Simulation summary

formula, space group, case, functional, remark, result
CoCu3Al5, I-4m2, "(100) surface, 6.0 Å film", DFT-PBEsol, -, E_surf 1.07 J m-2
NaCuCd4In2S8, Amm2, -, DFT-PBEsol, -, E_form -0.63 eV atom⁻¹
Y2Cr2CSi2, C2/m, -, DFT-r2SCAN, -, a 10.54 Å; b 3.724 Å; unit-cell parameter c 6.974 Å; volumetric mass density 5.222 g/cm3; nearest-neighbor distance averaged over all atoms 2.230 Å; conventional-cell β 125.6 degrees
FeCoPt2Ni3, P2/m, -, DFT-PBEsol, -, volumetric mass density 13.24 g/cm3; nearest-neighbor distance averaged over all atoms 2.493 Å; a 4.513 Å; b 2.620 Å; unit-cell parameter c 14.53 Å; conventional-cell β 96.15 degrees
BaGaTaO5, C2/c, -, MGGAC, -, average electron effective mass 0.80 m₀
KBr3 (11-20) surface, R-3m, 10.6 Å film, DFT-HSE06, -, calculated E_g 3.16 eV
Ca3Pt2Au (100) surface, Cmmm, 9.8 Å film, optPBE-vdW, -, E_vac − E_F 3.02 eV
Ag2CuTiS4, I-42m, -, DFT-HSE06, -, density of states within about 0.4 eV of the Fermi energy 0.429 states/eV per atom
LuPdAl, P-62m, -, MACE-MPA-0 (machine-learned potential), doubtful: it relaxed to a cell whose proportions differ from the given one's by over 8%, average volume per atom 19.4 Å3/atom
ordered Hf0.5Ti1.5Al, P-3m1, "Nb_Hf center, 1 in 6", DFT-r2SCAN, -, a 4.595 Å; unit-cell parameter c 5.626 Å; average distance from the dopant site to its 14 nearest neighbors 2.966 Å; atomic volume change ΔΩ/Ω_0 -0.618 %
ordered Ta0.75Nb0.25Ir2, P1, -, PET-OMat-S (machine-learned potential), -, E_form -0.59 eV atom⁻¹
MgAgCl3 (010) surface, P21/m, 13.0 Å film, BEEF-vdW, -, CBM depth below vacuum 3.74 eV
Mg4SnSb, P4/mmm, -, PET-OMat-S (machine-learned potential), -, average volume per atom 27.1 Å3/atom
BaRh2In5, Immm, "(010) surface, 11.7 Å film", DFT-HSE06, -, density of states within about 0.2 eV of the Fermi energy 0.484 states/eV per atom
SrGe2P2, R-3m, -, DFT (LDA), -, density of states within about 0.2 eV of the Fermi energy 0.068 states/eV per atom
TaSn2, P6222, -, optPBE-vdW, doubtful: it includes the strain energy of another functional's geometry, E_form 0.18 eV atom⁻¹
Ca2PtPdSn4, Amm2, "neutral V_Pd center, 32-atom cell", revTPSS, -, density of states within about 0.4 eV of the Fermi energy 0.372 states/eV per atom
Sb8Te3, C2/m, "I substituting for Te (6-fold site), 1 in 9", r²SCAN+D3(BJ), -, substitution energy E_sub 0.15 eV
IrBiS, Pca21, "Pb_Bi center, 1 in 8", DFT-HSE06, -, calculated largest energy gap near the Fermi level 0.941 eV; calculated energy gap between occupied and unoccupied states 0.000 eV
Mg7InCu2Ga2, I212121, far pair, r²SCAN+rVV10, doubtful: it includes the strain energy of another functional's geometry, pair binding energy (negative = bound) 0.113 eV
Nb8Ir, I4/mmm, -, DFT-PBEsol, -, average volume per atom 17.0 Å3/atom
Ti6CN, P-31c, "neutral V_C center, 48-atom cell", optPBE-vdW, "doubtful: the average over energy may be far from the value at the Fermi level itself, and can even change the other way", density of states within about 0.4 eV of the Fermi energy 0.994 states/eV per atom
ordered LaGa0.8Al0.2, P4/mmm, -, r²SCAN+SOC, -, density of states within about 0.2 eV of the Fermi energy 0.464 states/eV per atom
HfTaW2Si2 (110) surface, Fmm2, 8.7 Å film, DFT-r2SCAN, -, nearest-neighbor distance averaged over all atoms 2.570 Å; film thickness t from the outermost nuclear positions 6.881 Å; shortest interatomic distance d_min 2.516 Å